DFT results

When the neutral complex [TiBr(OH)3(H2O)2] in water (singlet state, octahedral geometry) is calculated with B3LYP-D4/C-PCM with 12 explicit outer waters, the average first-shell Ti–Br distance is 3.256 Å, the average Ti–O distance to the hydroxo ligands is 1.806 Å, the mean Ti–O(water) bond distance is 2.199 Å, the number of H-bonds donated by the solute to the outer waters is 6 and the number of hydrogen bonds donated to the solute by outer-shell water molecules is 5.